crystal; case; functional; remark; Bader charge of Hf (ground state) [e]; Bader charge of Hf (with the core hole, counting its charge) [e]
amorphous HfO2 surface at a coverage of 6.7 OH per nm²; "surface Hf atom (bonded to 6 O, and to Br of the adsorbate; 3.1 Å below the adsorbate-free surface's top heavy atom) beside reacted SiBr4 (split into Br3Si (on O) and Br (on Hf)), surface concentration Γ = 0.84 nm⁻²"; r2SCAN on r2SCAN+rVV10 geometries; "one small patch, and a learned potential made the glass; other products may be lower"; 2.63; 2.72